DFT results

adsorbate-free wurtzite ZnO(10$\bar{1}$0), ligand transfer O* + TaF5 → O-TaF4* + F*, which hands F to a top Zn atom (originally bonded to 3 O), lateral cell area of 1.34 nm² | r2SCAN+rVV10 | new fluorine–zinc bond length in the product 1.91 angstrom | new tantalum–oxygen bond length in the product 2.03 angstrom